LaAsO4 in I41/amd
functional: r2SCAN
nearest neighbours (As–O): 1.69 Å
nearest neighbours (La–O): 2.46 Å